Calculated properties

α-cristobalite SiO2(101) surface with 4.9 single silanol groups per nm², gain peak (mostly the O-H stretch of hydrogen-bonded OH bonded to Si; the lower in wavenumber of 2 such) in the infrared difference spectrum (after less before, reacting groups only, field normal to the surface, 20 cm-1 line width) of the step O-HfCl3* + HCOOH → O-HfCl2(O2CH)* + HCl (earlier: HfCl4 binds at O-H and loses Cl as HCl), cell covering 1.6 square nanometres / r2SCAN+rVV10 (remark: not checked against measurements; the product may have lower forms) / gain in integrated IR intensity per cell, taken as that of one line of matching height 140 km/mol
reaction ZrBr4* + AlH3* → AlH3Br* + ZrBr3* on D0₂₃-structured ZrAl3(110) with Al termination / rev-vdW-DF2 (remark: this method missed its lab check; the barrier may be too low, as DFT didn't follow the whole path; a much lower path may exist) / E_act vs. separately adsorbed reactants 1.48 eV
reaction 31 Ni(EtCp)2(g) + 12 SiHCl3(g) + 167 H2(g) → Ni31Si12(s) + 217 C2H4(g) + 36 HCl(g) / rev-vdW-DF2 (remark: this method missed its lab check, putting depositions too far uphill) / electronic energy change of the reaction, ΔE 48.00 eV / ΔrG at 200 °C, pi = 1 bar for every gas 6.39 eV / ΔrG at 300 °C, pi = 1 bar for every gas -5.42 eV / ΔrG at 400 °C, pi = 1 bar for every gas -16.49 eV
amorphous InGaZnO4, reaction Ga-O + CH3OH → Ga-OCH3 + H-O of one molecule with one Ga-O bond, at one 1.86 Å bond picked as typical, with the attacked Ga bonded to 5 O, and the leaving O to 2 Ga, 1 In and 1 Zn at angles of 91°, 100° and 158° to the bond / r2SCAN+rVV10 (remark: this method missed its lab check on reaction energies; a learned potential made the glass; other bonds change too; the search is unsure in glasses with a metal; the attacked bond doesn't fully break; includes a lasting rearrangement of the glass) / ΔrE relative to the infinitely separated molecule and glass, negative if exoergic 1.83 eV
orthorhombic HfO2 (hafnium oxide) (No. 29), complex of a titanium-for-hafnium substitution and interstitial oxygen (Ti_Hf–O_i), charge -1, spin 1/2, about C1 symmetry, nucleus: Ti with 7 O at 1.86 to 2.44 Å, part of the defect, 2.96 Å from the atom with the most spin / r2SCAN on HSE06 geometries (remark: this charge is never the stable one; the electron may be partly the host's own) / N↑ − N↓ in the atom's Voronoi cell -0.015 electrons
O interstitial in amorphous In-Ga-O (In:Ga = 1:1), averaged over sites / HSE06 (relaxed in HSE06) (remark: a learned potential made the glass; not checked against measurements; it may sooner change its charge at some sites; a lower hop is often missed) / lowest single-hop barrier (charge -2, the spare oxide ion moves on) 0.87 eV
bare Si0.5Ge0.5(100), with buckled dimers (p(2×2)), one impact of a neutral 15 eV Ar atom, incident along the normal, aimed at a point 0.1 Å from the highest atom, which is Ge, on a line that passes 0.09 Å from Ge at the top and 1.84 Å from Ge 1.7 Å below the top, slab at 0 K, depths below the host's highest atom, negative above it / r2SCAN molecular dynamics (remark: one trajectory, not a mean) / projectile kinetic energy at 78.2 fs 0.92 eV
dissociation of adsorbed NbBr5 into adsorbed NbBr4 and adsorbed Br on the Si-terminated (10-12) surface of NbSi2 precovered with 6.5 Br per nm², 1.53 nm² of surface per periodic cell / harmonic transition-state theory on RPBE//rev-vdW-DF2 (remark: the surface itself rearranges; the barrier may be far too high, as the top wasn't joined to the reactant; no saddle, as the path falls straight to the products; may be too fast, as any rise to the separated fragments isn't counted; the reactant is unbound in this method, so this means little) / log10(kf/s⁻¹) at 200 °C 5.2 / log10(kf/s⁻¹) at 300 °C 6.5 / log10(kf/s⁻¹) at 400 °C 7.4
amorphous indium gallium oxide with an atomic In:Ga ratio of 1:2, O atom (bonded to 1 In and 2 Ga; 3.98 Å from the defect) at an O vacancy with one H 3.4 Å away (charge +1; as H on metal; the missing O was bonded to 1 In and 3 Ga; the metals nearest to the vacant site are Ga at 1.8 Å, Ga at 2.0 Å, Ga at 2.2 Å, In at 2.7 Å and Ga at 3.3 Å) / HSE06 on r2SCAN geometries (remark: such values missed their lab check; a learned potential made the glass) / nuclear quadrupole coupling constant C_Q of ¹⁷O 6.04 MHz
reaction Rh(acac)(cod)* → Rh(cyclo[CH2CH2CHCHCH2CHCHCH])(acac)* + H* on Rh(111) precovered with 5.1 O per nm², 1.57 nm² cell, acac: acetylacetonate, cod: 1,5-cyclooctadiene / harmonic transition-state theory on rev-vdW-DF2 (remark: this method missed its lab check on clean surfaces' barriers; any barrier to entering the layer is left out; may be too fast, as any rise to the separated fragments isn't counted) / log10 γ (reaction probability per gas-phase collision with the surface, no blocking by the layer, 300 °C) 0.0
HfZrO4 (hafnium zirconium oxide) (No. 7), lanthanum-for-zirconium substitution (LaZr), total magnetic moment 2 μB for q = +1 and 1 μB for q = 0 / HSE06 (remark: the same atoms are lower as another defect; such energies were too low in their lab check) / vertical emission energy for recombination of a conduction band electron with the defect in charge state +1 3.67 eV
2H-MoTe2 (No. 194), fluorine-for-tellurium substitution (FTe) / r2SCAN+rVV10 / unpaired-spin count for q = +1 0.0 / unpaired-spin count for q = 0 1 / F local moment for q = 0 (PAW sphere) 0.03 μ_B
α-Al2O3, complex of a germanium-for-aluminum substitution and an yttrium-for-aluminum substitution (GeAl–YAl), charge 0, spin 1/2, about C3 symmetry, nucleus: O with 4 Al at 1.83 to 1.99 Å, 4.19 Å from the atom with the most spin, mean of 3 alike / r2SCAN on HSE06 geometries (remark: this charge is never the stable one) / CQ(¹⁷O) 2.07 MHz / N↑ − N↓ in the atom's Voronoi cell 0.005 electrons
N on Si's site near the interface of pseudomorphic Si0.75Ge0.25 on Si(001), depth in Si0.75Ge0.25 = 7.9 Å relative to interface 1, first-shell neighbours 1×Ge, 3×Si / TASK (remark: one site in one model; the same calculation in HSE06 missed its lab check) / ε(0/-1) − E_VBM, Si0.75Ge0.25 0.48 eV
a-Si3N4 surface model with 4.3 NH2 sites and 4.3 NH sites per nm², etch step (*N)2(*NH)Si(NH2) + HF(g) → (*N)(*NH)SiF(NH2) + *NH (HF breaking the Si-N back bond (to *N)), four-coordinate Si site, Si-N = 1.71/1.71/1.81/1.85 Å in the initial state, 1.85 Å bond dissociates, 1.16 nm² periodic cell / HSE06-D3(BJ)//r2SCAN+rVV10 (remark: not checked against measurements; its edge-sharing tetrahedra may be unusually reactive; one patch of a glass that a learned potential made; one site of one small amorphous model; the surface is metastable, as it has a lower form) / product energy relative to the separated reactants -2.14 eV
otherwise H-terminated Si(110), band of the rock of GeH3 bonded to Ge (4 modes per cell) at the reacting site after the step Ge2H6(g) → GeH3* + GeH3* (at two bonded surface atoms (bare Ge and bare Ge)), cell covering 1.3 square nanometres / r2SCAN+rVV10 (remark: the product may have lower forms) / intensity-weighted mean harmonic frequency 471 cm-1 / harmonic wavenumber ν̃ of the deuterated analogue (D instead of H) 341 cm-1
adsorbate-free Al(111) surface, ordered monolayer of the carboxylic acid C8H8O2 (R-COOH → RCOO* + ½ H2, R = benzyl), 4.15 molecules/nm², 2 per cell / optB88-vdW on rev-vdW-DF2 geometries (remark: this kind of calculation missed its lab check; such changes were mostly too negative; noisy by about 0.05 eV; a thicker slab binds a little more weakly) / work function difference (coated minus uncoated) -1.20 eV
hexagonal GaN (gallium nitride) (No. 186), Cr on Ga's site at the threading edge (a-type) dislocation, Burgers vector 1/3⟨11-20⟩, line along [0001], glide plane (1-100), core structure: 8 ring, one defect per 10.4 Å of line / r2SCAN / nearest-neighbour distance of Cr in the bulk, charge state +1 1.88 Å / net charge on the chromium atom from Löwdin population analysis, for the bulk defect with total charge +1 1.35 e / Hirshfeld moment on the Cr atom in the bulk crystal (q = +1) 1.85 μ_B
zinc-blende GaAs (No. 216), gallium-on-arsenic antisite (GaAs), total magnetic moment 3 μB for q = +1 and 2 μB for q = 0 / HSE06 (remark: the spin is unsure; such values missed their lab check) / reorganization energy in charge state +1, from the optimized geometry of charge state 0 0.23 eV / mean number of phonons emitted (Huang–Rhys factor) on relaxing in charge state +1 from the charge 0 geometry 14 / accepting-mode phonon energy ħΩ for charge state +1, along the +1/0 configuration coordinate 16 meV / reorganization energy in charge state 0, from the optimized geometry of charge state +1 0.28 eV / mean number of phonons emitted (Huang–Rhys factor) on relaxing in charge state 0 from the charge +1 geometry 14 / accepting-mode phonon energy ħΩ for charge state 0, along the +1/0 configuration coordinate 19 meV
one O atom on free-standing graphene with a divacancy / HSE06-D3(BJ) on r2SCAN+rVV10 geometries (remark: barely checked against measurements) / binding energy at the most stable site (relative to the free atom, positive if bound) 7.22 eV / deepest-site energy with respect to half an O2 molecule -4.54 eV / energy of the deepest site relative to adsorption on the pristine sheet -5.62 eV
Ti-site In in amorphous TiSi, averaged over sites / PBEsol on r2SCAN geometries (remark: not checked against measurements; a learned potential made the glass) / substitution energy relative to bulk In and bulk Ti 1.91 eV
AlH(CH3)2* dissociation to AlH(CH3)* and CH3* on the Al-terminated Al3Ti(110) surface at a precoverage of 10.0 Cl nm⁻², 1.4 nm² of surface per periodic cell / r2SCAN+rVV10//rev-vdW-DF2 (remark: this method puts whole depositions too far uphill; the surface itself rearranges; an adsorbed state may be short-lived; the layer rearranges into a lower form than its reference; the layer has a lower arrangement that the search missed; may include a further rebuilding of the surface) / reaction energy for separately adsorbed reactants and products 1.14 eV
hexagonal V2AlC (vanadium aluminum carbide) (No. 194), chlorine hopping between interstitial positions, fastest direction, in the (001) plane, at 1 bar Cl2, assuming a dilute solution and no compound formation / RPBE + harmonic transition-state theory on rescaled r2SCAN geometries and vibrations (remark: not checked against measurements; one saddle of the network is mostly a move of host atoms, with an assumed prefactor) / log10 permeability in atoms/(m·s) at 100 °C -52.2 / log10 permeability in atoms/(m·s) at 400 °C -21.3 / log10 permeability in atoms/(m·s) at 800 °C -6.8
elementary step CH3CNCH3* + * → CH3NCCH2* + H* on Ni2Al3(10-11) with Al termination / optB88-vdW//rev-vdW-DF2 (remark: the same calculation in rev-vdW-DF2 missed its lab check) / reaction barrier measured from the adsorbed reactant 1.18 eV